Computed values

r²SCAN+U gives HTB-FeF₃ (Cmcm, no. 63) (at 300 K) a lattice thermal conductivity of 3.5 W/(m K), an isotopically pure lattice thermal conductivity of 3.5 W/(m K), a lattice thermal conductivity in 100 nm grains of 3.0 W/(m K), a lattice thermal diffusivity of 1.5 mm²/s, an isochoric heat capacity of 2.31 MJ/(m³ K) and a heat capacity weighted anharmonic linewidth percent of frequency of 3.1. r2SCAN gives magnesium scandium gallium oxide (MgScGaO₄) (Imma, no. 74) (at 600 K) a lattice thermal conductivity (a) of 13 W/(m K), a lattice thermal conductivity (b) of 13 W/(m K) and a lattice thermal conductivity (c) of 12 W/(m K).